Calculated properties

Crystal, Symmetry, System, Functional, Remark, Result
bcc W(110) / D022 Al3Nb(112) junction, -, "bottom-up, matched 12:3 in-plane cells, ≤ 1% lattice strain, aligned close-packed directions", PBEsol, the same calculation in r2SCAN missed its lab check; an idealized interface, "W/Al3Nb work of adhesion, W lower and Al3Nb upper 4.56 J/m2"
"dangling bond on a silicon atom with two nitrogen and one oxygen nearest neighbors, in the vicinity of the Si2N2O/Si(001) interface", -, "3.4 Å into the amorphous Si2N2O from interface 2, total charge 0, reaction: Si-H + HF → Si-F + H2", r2SCAN + transition-state theory with a kT/h prefactor, one path at one site in one model; not checked against measurements, base-10 logarithm of the reverse rate constant (s⁻¹) including zero-point energy at 125 °C -15.8; base-10 logarithm of the reverse rate constant (s⁻¹) including zero-point energy at 400 °C -3.8
"restructured fluorinated (-111)-oriented monoclinic ZrO2 surface with F, after exchanging 1.5 × 10¹⁴ O atoms/cm² for 2 F apiece", -, "removal of one surface atom as ZrF4(g), simulation cell with a 1.33 nm² cross-section parallel to the surface", rev-vdW-DF2//r2SCAN+rVV10, "not checked against measurements; a rebuilt layer, which a real surface needn't reach; an upper bound", "ΔE_rem (minimum over sites found, any ligands supplied by the surface) 2.04 eV"
RuAl, Pm-3m, "under (123)[11-1] shear, all other stress components relaxed", RPBE, the same calculation in r2SCAN missed its lab check; in r2SCAN an instability sets in before the peak, ideal shear strength τ_max (first peak of true stress vs. strain) 17.7 GPa